Task: estimate the optB88-vdW//rev-vdW-DF2 result for C2H2 adsorbed on Ru/Si-terminated CsCl-type RuSi(110) (remark: the same calculation in rev-vdW-DF2 missed its lab check on binding energies).
Answer: harmonic free energy of adsorption at 10 Pa (200 °C) -0.47 eV, harmonic free energy of adsorption at 10 Pa (300 °C) -0.21 eV and harmonic free energy of adsorption at 10 Pa (400 °C) 0.05 eV

Q: What does ωB97M-V/C-PCM//B3LYP-D4 give for the breaking of the Ga-P bond in a cluster model of GaP, Ga(OH)2(H2O)-PH2, on reaction with OH⁻ in the aqueous phase (1 further explicit water, etchant at 1 mol/L, hydrolysis) (remark: this method missed its lab check; the change with temperature is unreliable; the metal has fewer neighbors than in many solids, so may react far more easily than its film; the metal may hold too few waters; with so few waters the separated reactants lie too high, so the etchant seems too reactive; ωB97M-V's barriers on metals are below measured ones)?
A: The log10 of the Eyring rate per bond in s⁻¹ (80 °C, 1 mol/L of etchant) is -2.0.

Q: What does ωB97M-V//ωB97X-D3(BJ) give for the gas-phase dissociation Cu(NEt2)⁺ → Cu⁺ + NEt2 (remark: not checked against measurements)?
A: The dissociation energy at 0 K is 3.14 eV.

Q: What does r²SCAN+rVV10 give for a Cl atom (bonded to Al, and to Si of the surface; one of 2 alike) of intact adsorbed AlMeCl2 on clean (100) surface of silicon with p(2×2) ordering of buckled dimers (adsorption density 0.85 nm⁻²) (remark: at best metastable, as a reacted form is lower)?
A: The bond length Cl-Al is 2.33 Å, the bond length Cl-Si (to the surface) is 2.36 Å and the height above the adsorbate-free surface's top heavy atom is 1.8 Å.

Task: estimate the r2SCAN meta-GGA result for an O vacancy (charge +1; the missing O was bonded to 1 Ga and 3 Zn; nearest metals Zn at 1.8 Å, Zn at 1.9 Å, Zn at 2.6 Å, Ga at 3.0 Å and In at 3.4 Å) in amorphous InGaZnO4 (remark: not checked against measurements; a learned potential made the glass; this form is never the stable one in HSE06).
Answer: standard deviation of the whole ESR pattern from In, Ga and H hyperfine splittings 11.5 mT, standard deviation of the whole ESR pattern from In, Ga and H hyperfine splittings (without the nucleus that adds most) 9.4 mT and participation ratio of the spin (as a share of a cell of about 170 atoms) 0.048

Q: What does PBE0-D3(BJ) give for the gas-phase reaction Mn(MeCp)(CO)3 + NH3 → Mn(NH2)(CO)3 + MeCpH?
A: The magnitude of the transition state's imaginary frequency is 426 cm-1, the N-H distance in the transition state (breaking bond) is 1.642 Å, the Mn-C distance in the transition state (breaking bond) is 3.187 Å, the C-H distance in the transition state (forming bond) is 1.181 Å and the Mn-N distance in the transition state (forming bond) is 1.977 Å.

Q: What does RPBE//rev-vdW-DF2 give for the reaction Ru(Me-amd)2(CO)* → Ru(Me-amd)2* + CO* on Ru(10-15) (Me-amd: N,N'-dimethylacetamidinate) (remark: this method puts whole depositions too far uphill)?
A: The reaction energy (each species adsorbed separately) is -0.20 eV.

Q: What does r²SCAN on r²SCAN+rVV10 geometries give for a C atom (bonded to H and 3 C; one of 3 alike) of gaseous triisobutylaluminium (Al(iBu)3) (one molecule in free space)?
A: The Bader charge of C (ground state) is 0.06 e, the Bader charge of C (with the core hole, counting its charge) is -1.04 e and the range of the initial-state C 1s shifts over the like atoms (highest less lowest) is 0.13 eV.

Q: What does ωB97M-V//r²SCAN+rVV10 give for Cl2 on F- and NH-terminated β-Si3N4(0001) (6.0 and 6.0 per nm², respectively) (coverage 0.67 × 10¹⁴ cm⁻², molecular state) (remark: not checked against measurements)?
A: The adsorption energy (negative if bound) is -0.33 eV.

Q: What does HSE06 ΔSCF on r²SCAN+rVV10 geometries give for a surface Ge atom (bonded to 3 Si; level with the surface's top heavy atom) of adsorbate-free (100) surface of Si0.5Ge0.5 with p(2×2)-ordered tilted dimers (remark: one random arrangement of the alloy; a 3p hole stands in for the 3d one)?
A: The core-level Ge 3d5/2 binding energy (from the vacuum level, calibrated to one measured line) is 33.39 eV and the core-level Ge 3d5/2 binding-energy shift (relative to the substrate's own line) is -0.55 eV.

Q: What does CCSD(T)//ωB97X-D3(BJ) give for gaseous Ni(C2H4) (name: (ethylene)nickel) (remark: not checked against measurements)?
A: The vertical electron affinity is 0.28 eV.

Q: What does scalar-relativistic r²SCAN give for an isolated pair of neutral Cr and Mo atoms (lowest electronic state found, head-on collision, by centre-of-mass energy) (remark: not checked against measurements)?
A: The distance of closest approach (at 1 eV) is 1.570 Å, the distance of closest approach (at 3 eV) is 1.491 Å, the distance of closest approach (at 10 eV) is 1.359 Å, the distance of closest approach (at 30 eV) is 1.200 Å, the distance of closest approach (at 100 eV) is 0.990 Å and the distance of closest approach (at 300 eV) is 0.794 Å.

Q: What does HSE06 hybrid DFT give for BaMg4Si3 (#123) (after r2SCAN structural relaxation) (remark: its Fermi surface is small, so slight doping could change this greatly)?
A: The product ρλ of resistivity and mean free path (constant mean free path, along a) is 134 ×10⁻¹⁶ Ω m², the product ρλ of resistivity and mean free path (constant mean free path, along c) is 240 ×10⁻¹⁶ Ω m² and the product ρλ of resistivity and mean free path (constant mean free path, from the conductivity's mean over directions) is 157 ×10⁻¹⁶ Ω m².

Q: What does GGA-PBEsol give for SrNiIn4 (Cmcm) (r2SCAN structure, axes a < c < b)?
A: The product ρλ of resistivity and mean free path (constant mean free path, along a) is 11.9 ×10⁻¹⁶ Ω m², the product ρλ of resistivity and mean free path (constant mean free path, along b) is 22.8 ×10⁻¹⁶ Ω m², the product ρλ of resistivity and mean free path (constant mean free path, along c) is 17.2 ×10⁻¹⁶ Ω m² and the product ρλ of resistivity and mean free path (constant mean free path, from the conductivity's mean over directions) is 16.2 ×10⁻¹⁶ Ω m².

Task: estimate the GGA-PBEsol result for the band of the Si-I stretch of I bonded to Si (mixed with the skeletal bend at SiH2 bonded to I and O; one mode per cell) at the reacting site after the step O-H* + SiH2I2 → O-SiH2I* + HI on a-SiO2 with 4.1 surface OH sites per nm² (in-plane cell area of 1.5 nm²) (remark: not checked against measurements; one small patch, and a learned potential made the glass; the product may have lower forms; less sure, as it couples to atoms that were held; rough, from few k-points).
Answer: infrared intensity (per cell, summed over both in-plane directions) 110 km/mol

Q: What does scalar-relativistic CCSD(T) give for a pair of neutral He and Ga atoms in vacuum (lowest-energy state found, with respect to the isolated atoms) (remark: not checked against measurements)?
A: The interaction energy (1.3 Å apart) is 4.029 eV, the interaction energy (1.4 Å apart) is 2.865 eV, the interaction energy (1.5 Å apart) is 2.077 eV, the interaction energy (1.6 Å apart) is 1.526 eV, the interaction energy (1.8 Å apart) is 0.840 eV and the interaction energy (2 Å apart) is 0.458 eV.